First-principles data

pyrochlore In2Si2O7, Hg on the In site, 1 in 8; r²SCAN; unit cell dimension a 9.474 angstrom; mean distance between the dopant and its 2 nearest neighbours 2.151 angstrom; relative change in volume per atom 1.032 %
FeCuBi2O6 in R3; TASK (remark: not the ground state; doubtful); largest on-site spin moment 3.894 Bohr magnetons